Computed values

single N atom adsorbed on the fcc Ir(111) surface in each periodic cell, A = 102 Å² per surface cell
functional: r2SCAN meta-GGA
mean Ir-N bond length between added atoms and the substrate: 1.94 Å